First-principles data

crystal	case	functional	remark	relaxation energy in charge state +1, from the equilibrium geometry of charge state 0 [eV]	Huang–Rhys factor S for relaxation in charge state +1 from the geometry of charge state 0
m-hafnia	iron substituting for hafnium (Fe_Hf), spin magnetic moments of 5 and 4 μB in charge states +1 and 0, respectively	HSE06	the spin is unsure; from an extrapolated curve; such values missed their lab check	1.05	32